First-principles data

We ran rev-vdW-DF2//r2SCAN+rVV10 on the reaction MoOF4 → MoOF3* + F* at a full inhibitor layer of aniline (bound by aniline → C6H6N* + ½ H2; 2.6 per nm²), less one molecule per cell, on Mo (110), bare (1.54 nm² surface unit cell) (remark: not checked against measurements; its electronic state is in doubt) and found that its adsorbed-product state energy with respect to the isolated reactants is -4.38 eV.
When C2H5(a) → C2H4(a) + H(a) on the Co(0001) facet is calculated with RPBE//rev-vdW-DF2 (remark: not checked against measurements), the reaction energy for separately adsorbed reactants and products is -0.24 eV.
When CF3C(O)2CHC(O)O(a) → CF3C(O)2CHCO(a) + O(a) on the Cu(111) facet is calculated with rev-vdW-DF2 (remark: not checked against measurements), the reaction energy for separately adsorbed reactants and products is 0.41 eV.
When the reaction O-SiMe3* + AlCl3 → O-AlCl2* + SiMe3Cl (inhibitor's displacement; following O-H* + SiMe3(NMe2) → O-SiMe3* + HNMe2; the grafted Si is bonded to one O of the surface) on α-cristobalite SiO2(101) surface with a single-silanol density of 4.9 nm⁻² (surface cell area 1.63 nm²) is calculated with ωB97M-V//r2SCAN+rVV10 with a CCSD(T) cluster correction (remark: not checked against measurements; other bonds change too), the reaction energy with both reactants and products at infinite separation is -0.81 eV, the product-complex energy relative to the separated reactants (products adsorbed, not yet desorbed) is -1.40 eV and the ΔE_des of the gaseous product is 0.59 eV.
When H2O* → OH* + H* on Ru(0001) precovered with 11.8 O/nm² (1.02 nm² surface supercell) is calculated with optB88-vdW//rev-vdW-DF2 (remark: not checked against measurements; the layer rearranges into a higher form than its reference, and a lower one may exist), the reaction energy for separately adsorbed reactants and products is 0.92 eV.
We ran r2SCAN+rVV10//rev-vdW-DF2 on the reaction step from RhCl(PF3)2* and Al(CH3)2* to Al(CH3)2Cl* and Rh(PF3)2* on the Rh(111) facet (remark: this method puts whole depositions too far uphill; the slab's lower magnetic state isn't used) and found that its reaction energy for separately adsorbed reactants and products is 0.26 eV.
When the ligand transfer Cl* + Hacac → acac* + HCl, which hands acac to a top Cu atom (originally bonded to 3 Cl) on (110) facet of CuCl (surface unit cell of 1.60 nm²) is calculated with HSE06-D3(BJ)//r2SCAN+rVV10 (remark: not checked against measurements; the product has a lower form; the whole slab distorted, so it may not be the real surface), the energy of the separated products relative to the separated reactants is 1.66 eV and the energy change on desorption of the gaseous product is 0.42 eV.
When the reaction O-AlMe2* → O-Al(CH2)* + CH4 (hydrogen transfer between ligands; following O-H* + AlMe3 → O-AlMe2* + CH4; the grafted Al is bonded to one O and one OH of the surface) on hydroxylated α-Al2O3(0001) with 15.3 bridging OH/nm² (surface cell area 1.37 nm²) is calculated with HSE06-D3(BJ)//r2SCAN+rVV10 (remark: not checked against measurements), the ΔE_rxn (separated products) is 2.07 eV, the E_rxn, adsorbed final state, no desorption is 1.86 eV and the ΔE_des of the gaseous product is 0.22 eV.
We ran rev-vdW-DF2//r2SCAN+rVV10 on the reaction O-H* + Ru(tmm)(CO)3 → O-Ru(CO)3(tmm·H)* (Ru(tmm)(CO)3 = tricarbonyl(trimethylenemethane)ruthenium) at a full inhibitor layer of ethanol (bound by EtOH + OH* → C2H5O* + H2O; 5.9 per nm²), less one molecule per cell, on a-HfO2 slab with 6.7 surface OH per nm² (1.19 nm² surface unit cell) (remark: not checked against measurements; one patch of a glass that a learned potential made) and found that its adsorbed-product state energy with respect to the isolated reactants is 1.49 eV.
When the surface step AlH2(CH3CH(CH3)O)* → AlH(CH3CH(CH3)O)* + H* on the Al-terminated Al3Ti(110) surface is calculated with rev-vdW-DF2 (remark: this method puts whole depositions too far uphill), the reaction energy for separately adsorbed reactants and products is 0.03 eV.
We ran optB88-vdW//rev-vdW-DF2 on the elementary step Ir(CH2CHCH2)(CO)3* + * → Ir(CO)3* + CH2CHCH2* on Ir(211) (remark: this method puts whole depositions too far uphill) and found that its reaction energy for separately adsorbed reactants and products is -2.44 eV.
When SiBrCl2* → SiCl2* + Br* on C49 TiSi2(021) (Si-terminated, a < c < b setting) is calculated with RPBE//rev-vdW-DF2 (remark: not checked against measurements), the reaction energy for separately adsorbed reactants and products is -0.59 eV.
We ran HSE06-D3(BJ)//r2SCAN+rVV10 on the reaction PH2* → PH* + H* (decomposition of an adsorbed fragment; the group's H moves to a surface Si atom that is two bonds from its site, and its P atom bonds to a surface Si atom that is two bonds from its site) at the two atoms of one dimer (Si-PH2 and Si-H) on otherwise clean Si(001)-2×1 with in-plane strain ε∥ = +3.0% (surface cell area 2.51 nm²) (remark: not checked against measurements; a bare dimer is flat rather than buckled in some state; on this stretched face a flat dimer may be lower) and found that its reaction energy into the product at the optimal site identified is -0.49 eV.
When the reaction of adsorbed TiHI3 with adsorbed H to give adsorbed TiI3 and adsorbed H2 on Al-terminated γ-TiAl(110) is calculated with rev-vdW-DF2 (remark: this method puts whole depositions too far uphill), the reaction energy for separately adsorbed reactants and products is 1.00 eV.
When *IrF6 → *IrF5 + *F on the Al/Ir-terminated IrAl(110) facet is calculated with optB88-vdW//rev-vdW-DF2 (remark: this method puts whole depositions too far uphill; the surface itself rearranges), the reaction energy for separately adsorbed reactants and products is -2.06 eV.
We ran r2SCAN+rVV10//rev-vdW-DF2 on SiHBr(ads) → SiBr(ads) + H(ads) on hexagonal MoSi2(10-11) (Si termination) (remark: not checked against measurements) and found that its reaction energy for separately adsorbed reactants and products is -0.58 eV.
We ran optB88-vdW//rev-vdW-DF2 on the reaction Cu(cyclo[CCHCHCHCH])* → Cu* + cyclo[CCHCHCHCH]* on Al-terminated θ-CuAl2(001) (remark: this method puts whole depositions too far uphill; the surface itself rearranges) and found that its reaction energy for separately adsorbed reactants and products is -0.09 eV.
When WHO2Cl* + H* → WO2Cl* + H2* on W(110) is calculated with RPBE//rev-vdW-DF2 (remark: this method puts whole depositions too far uphill), the reaction energy for separately adsorbed reactants and products is 0.44 eV.
When the reaction Mg(C5H5)2(g) + H* → MgC5H5* + C5H6(g) (exchange with a surface group; the molecule's C atom bonds to the surface group's H atom, and the rest of the molecule stays on the surface) at a surface N adatom on H-covered Al0.25Ga0.75N(0001)-2×2 with N adatoms (1.04 nm² cell) is calculated with ωB97M-V//r2SCAN+rVV10 (remark: not checked against measurements; one random arrangement of the alloy), the reaction energy with both reactants and products at infinite separation is 0.59 eV, the product-complex energy relative to the separated reactants (products adsorbed, not yet desorbed) is -0.18 eV and the ΔE_des of the gaseous product is 0.77 eV.
We ran rev-vdW-DF2 on the reaction SiH2N(CH3)2* → SiHN(CH3)2* + H* on Si-terminated ZrSi2(021) (axes c < a < b) (remark: not checked against measurements) and found that its reaction energy for separately adsorbed reactants and products is -0.31 eV.
When the reaction Si-C + H2O → Si-OH + H-C of one molecule with one Si-C bond in hydrogenated amorphous silicon carbonitride (SiCN:H) with 39% H (modelled as Si36N22C28H54) (at one 1.91 Å bond picked for a low transition state, with the attacked Si bonded to 1 N and 3 C, and the leaving C to 4 Si at angles of 99°, 102° and 108° to the bond) is calculated with rev-vdW-DF2 on r2SCAN+rVV10 geometries (remark: the same calculation in r2SCAN+rVV10 missed its lab check on reaction energies; the glass is a bond-switching model), the reaction energy ΔE referenced to the isolated molecule and the bare glass, negative if favorable is -0.14 eV.
When SiBrCH3* → CH3* + SiBr* on Si-terminated tetragonal WSi2(112) is calculated with RPBE//rev-vdW-DF2 (remark: not checked against measurements), the reaction energy for separately adsorbed reactants and products is -0.27 eV.
We ran r2SCAN on r2SCAN+rVV10 geometries on the reaction Si-O + NH3 → Si-NH2 + H-O of one molecule with one Si-O bond in amorphous MgSiO3 (mean over 3 typical bonds) (remark: the same calculation in r2SCAN+rVV10 missed its lab check on reaction energies; a learned potential made the glass; the search is unsure in glasses with a metal; at some sites the attacked bond doesn't fully break; includes a settling of the glass itself; at some sites it includes a settling of the glass itself) and found that its reaction energy ΔE referenced to the isolated molecule and the bare glass, negative if favorable is 1.86 eV.
We ran r2SCAN+rVV10//rev-vdW-DF2 on dissociation of adsorbed CH3CH(CH3)CH3 into CH3C(CH3)CH3* and H* on Al-terminated RuAl(100) (remark: not checked against measurements) and found that its reaction energy for separately adsorbed reactants and products is 0.38 eV.